We ran HSE06 on monoclinic In$_{2}$SnI$_{4}$ (indium tin iodide) (C2/m) (pressurized to 1 GPa) and found that its computed band gap E$_{g}$ is 1.26 eV. We ran HSE12 on rhombohedral LaCuS$_{2}$ (lanthanum copper sulfide) (R-3m) and found that its computed band gap E$_{g}$ is 3.69 eV. When tetragonal Cu$_{3}$Si$_{4}$ (copper silicide) (I4/mmm) is calculated with PBEsol, the computed band gap E$_{g}$ is 0.00 eV. When trigonal ordered NbSe$_{0.5}$S$_{1.5}$ (P-3m1) is calculated with LDA, the computed band gap E$_{g}$ is 0.00 eV. We ran HSE03 on GeSi7 (I-42m) (+3% biaxial strain in the (001) plane) and found that its computed band gap E$_{g}$ is 0.50 eV. We ran PBEsol+DMFT on rhombohedral ordered MgHf$_{0.5}$Ti$_{0.5}$O$_{3}$ (R3) (uniaxial strain ε = -1.5% along [0001]) and found that its computed band gap E$_{g}$ is 4.97 eV. We ran DD-PBE0 on tetragonal ordered CuIn$_{0.5}$Al$_{0.5}$Se$_{2}$ (I-4) (+0.75% biaxial strain parallel to (001)) and found that its computed band gap E$_{g}$ is 1.15 eV. We ran PBEsol on trigonal PbGe$_{8}$Si$_{3}$ (P3m1) (+2.25% [1-100]/[11-20] shear strain) and found that its computed band gap E$_{g}$ is 0.00 eV.